Simulation summary

InRbSe (Cmcm) ([010] axis strained uniaxially by +1%) was studied in r²SCAN, where its V/N equals 34.1 Å3/atom.

SnLu4C2As (P-6m2) was studied in PET-OMat-S (machine-learned potential), where its lowest ω_opt(Γ) (< 0 if imaginary) equals 40.09 cm⁻¹.

Within HSE06, Zn2RhCu (P4mm) (remark: doubtful: it includes the strain energy of another functional's geometry) is found to have a formation energy from the elements of -0.22 eV/atom.

In2SMoO8 (Cmmm) was studied in r²SCAN, where its CBM effective mass equals 0.95 m₀.